manganese germanide (Mn$_{6}$Ge) in C2/m / DFT-r2SCAN / G 41 GPa / Young modulus 107 GPa
ordered Ga$_{0.5}$Al$_{0.5}$GeSe in R3m / r2SCAN+rVV10 / G 24 GPa / Young modulus 59 GPa
Sc$_{6}$Ta$_{3}$C$_{6}$S$_{2}$Br in P-3m1 / DFT-r2SCAN / G 117 GPa / Young modulus 283 GPa
Ti-V-Tc compound TiV$_{2}$Tc$_{3}$ in Cmmm / DFT-r2SCAN / G 112 GPa / Young modulus 291 GPa
lithium iridium oxide (Li$_{2}$IrO$_{3}$) in C2/m / DFT-r2SCAN / G 64 GPa / Young modulus 165 GPa
Bi$_{2}$OTeS in P4/nmm / r2SCAN+D4 / G 25 GPa / Young modulus 66 GPa
strontium iridium arsenide (SrIrAs) in P2$_{1}$3 / DFT-r2SCAN / G 25 GPa / Young modulus 70 GPa
ordered Zr$_{0.75}$Ti$_{0.25}$C in R-3m / DFT-r2SCAN / G 170 GPa / Young modulus 411 GPa
BaYAc2SbTe3 in P4/mmm / r2SCAN+rVV10 / G 27 GPa / Young modulus 68 GPa
aluminum iridium tungsten oxide (Al$_{7}$IrW$_{12}$O$_{48}$) in P1 / DFT-r2SCAN / G 36 GPa / Young modulus 87 GPa
Bi3VO7 in P-1 / DFT-r2SCAN / G 27 GPa / Young modulus 64 GPa
titanium rhenium boride (TiRe$_{2}$B$_{4}$) in Immm / DFT-r2SCAN / G 197 GPa / Young modulus 492 GPa
BeGaAl$_{2}$GeN$_{5}$ in Cmc2$_{1}$ / DFT-r2SCAN / G 130 GPa / Young modulus 322 GPa
Ca3Lu3Ir3PtGe2Si4 in Cm / DFT-r2SCAN / G 62 GPa / Young modulus 155 GPa
thallium gallium aluminum arsenide (TlGa$_{2}$AlAs$_{4}$) in I-4 / DFT-r2SCAN / G 39 GPa / Young modulus 97 GPa
PdZn3 in I4/mmm / DFT-r2SCAN / G 45 GPa / Young modulus 121 GPa
Rb6W2O9 in I4/m / DFT-r2SCAN / G 7 GPa / Young modulus 19 GPa
CsCuHg2Si2Te6 in P-1 / r2SCAN+rVV10 / G 7 GPa / Young modulus 18 GPa
K2Zn13S14 in P-4m2 / DFT-r2SCAN / G 32 GPa / Young modulus 81 GPa
BiZnO2Cl in P21/m / r2SCAN+rVV10 / G 22 GPa / Young modulus 56 GPa
indium nitride (InN) in Pm-3n / r2SCAN+rVV10 / G 35 GPa / Young modulus 96 GPa
beta-Li$_{3}$VO$_{4}$ / DFT-r2SCAN / G 36 GPa / Young modulus 93 GPa
MgO in Fm-3m / r2SCAN+rVV10 / G 138 GPa / Young modulus 326 GPa; vs expt.: shear modulus = 130.3 GPa (periclase, 298 K), Young's modulus = 320 GPa (cubic)
Ba4Sr12LaSbS16 in P-1 / r2SCAN+rVV10 / G 32 GPa / Young modulus 80 GPa
gallium vanadium oxide (Ga$_{3}$VO$_{7}$) in R3m / DFT-r2SCAN / G 58 GPa / Young modulus 155 GPa
nickel oxide (Ni$_{5}$O$_{8}$) in R-3m / r2SCAN+U / G 75 GPa / Young modulus 189 GPa
TaW7 in Im-3m / DFT-r2SCAN / G 149 GPa / Young modulus 385 GPa
Na$_{3}$O(N$_{3}$) in P4/mbm / r2SCAN+rVV10 / G 11 GPa / Young modulus 30 GPa
titanium nitride (Ti$_{3}$N$_{4}$) in P-3m1 / DFT-r2SCAN / G 167 GPa / Young modulus 417 GPa
Hf-Pd-Ga compound Hf$_{6}$Pd$_{16}$Ga$_{7}$ in Fm-3m / DFT-r2SCAN / G 57 GPa / Young modulus 154 GPa
hafnium zirconium tin nitride (Hf$_{4}$Zr$_{2}$Sn$_{3}$N$_{4}$) in P3m1 / DFT-r2SCAN / G 92 GPa / Young modulus 231 GPa
Pr$_{3}$CBr$_{5}$ in C2/m / r2SCAN+rVV10 / G 15 GPa / Young modulus 39 GPa